DFT results

WC run on La₃Sb₂Se (P3̄m1, trigonal) finished: DOS near E_F (about ±0.2 eV) = 0.389 states/eV per atom
PBEsol run on MoSi2-type Ti₂Pd (I4/mmm, tetragonal) finished: DOS near E_F (about ±0.2 eV) = 0.619 states/eV per atom, average Fermi velocity = 4.247 10⁵ m/s
optB88-vdW run on Ge3Pb3C2 (R3m) finished: DOS near E_F (about ±0.2 eV) = 0.238 states/eV per atom
PBEsol run on HfScB₄ (P6/mmm, hexagonal) finished: DOS near E_F (about ±0.2 eV) = 0.220 states/eV per atom, Voigt–Reuss–Hill shear modulus = 229.2 GPa, Young's modulus (Voigt–Reuss–Hill average) = 515.0 GPa, second-order elastic constant C11 = 572.5 GPa, second-order elastic constant C12 = 53.95 GPa, second-order elastic constant C13 = 99.28 GPa
r2SCAN run on BaLaNi₂Sb₂ (P3̄m1, trigonal) finished: DOS near E_F (about ±0.2 eV) = 0.554 states/eV per atom
revTPSS run on MgCu4In (F-43m) finished: DOS near E_F (about ±0.2 eV) = 0.455 states/eV per atom
PBEsol run on Ta5Cr (C2/m), -2% uniaxial strain along [001] finished: DOS near E_F (about ±0.2 eV) = 1.217 states/eV per atom, strain energy E_s = 4.079 meV/atom, σ_uniaxial (tensile > 0) = -3.918 GPa
HSE06 run on Mg₂Pd₃Sb (P3̄m1, trigonal) finished: DOS near E_F (about ±0.2 eV) = 0.300 states/eV per atom